Calculated properties

Neutral Fᵢ in potassium hexafluorogermanate (space group P3̄) (27-atom cell) was studied in r²SCAN, where its M_tot per cell equals 1 μB and its maximum site-projected spin moment equals 0.638 μB.
Ga_Al in B2 nickel monoaluminide (1 in 16) was studied in GGA-PBE, where its density of states within about 0.4 eV of the Fermi energy equals 0.444 states/eV per atom.
HfPtSi₂ (space group Pmn2₁) was studied in PET-OMAD-S (machine-learned potential), where its E_f equals -0.71 eV per atom.
C_N (site 4 of 8) in GeHf₅N₈ (space group Pm) (6.25% C) was studied in GGA-PBEsol, where its M_tot per cell equals 1 μB and its maximum site-projected spin moment equals 0.369 μB.
Ag_Au (next to 6 Ga and 3 Mg) in MgAuGa (space group P31m) (1 in 9) was studied in LDA (remark: doubtful: it includes the strain energy of another functional's geometry), where its substitution energy E_sub equals 0.69 eV.
Within GGA-PBE, the bcc tungsten(110) surface (4.5 Å film) is found to have an electron work function of 4.60 eV. As measured, it has a work function of 5.25 eV (bcc, single crystal, (110) face, field emission retarding potential).
A sheet of TiSSe was studied in r²SCAN, where its electron work function equals 5.47 eV.
The (11-20) surface of CdHgSTe (space group P3m1) (8.9 Å film) was studied in GGA-PBEsol, where its electron affinity equals 4.28 eV.